Calculated properties

Task: estimate the HSE06 result for a silver substitutional in diamond cubic silicon (charge -1, spin 1, about C3v symmetry, nucleus: Si with 3 Si at 2.32 to 2.35 Å and 1 Ag at 2.46 Å, 2.46 Å from the atom with the most spin, mean of 3 alike) (remark: the ground state is unsure; the isotropic part lacks core polarization).
Answer: weakest principal silicon-29 hyperfine coupling -61.9 MHz, intermediate-magnitude principal value of the ²⁹Si hyperfine tensor -62.0 MHz and largest-magnitude principal value of the ²⁹Si hyperfine tensor -114 MHz